Task: estimate the RPBE//r2SCAN+rVV10 result for the etch step (*O)SiF3 + HF(g) + H2O(g) → *OH + H2O(g) + SiF4(g) (HF breaking the last Si-O back bond, with H2O as the proton's relay; once the site has reacted with 2 HF) on α-cristobalite SiO2(101) with 4.9 F per nm² (1.63 nm² cell) (remark: r2SCAN+rVV10 missed its lab check on barriers; a higher saddle may lie on the way; the saddle covers only a later part of the step; the saddle covers only part of the step).
Answer: reverse activation barrier with respect to the adsorbed final state 1.39 eV

Q: What does HSE06-D3(BJ)//r2SCAN+rVV10 give for the reaction SiH2CH3* + H* → SiH2* + CH4(g) (elimination from an adsorbed fragment; the group's CH3 leaves with the other site's H) at two neighbouring atoms of a step's edge (Si-SiH2CH3 and Si-H) on otherwise H-passivated Si(001)-2×1 surface with non-rebonded SB steps (A = 4.73 nm² per surface cell) (remark: not checked against measurements; the path's product lies well above the lowest)?
A: The Eb,rev referenced to the adsorbed products is 0.78 eV.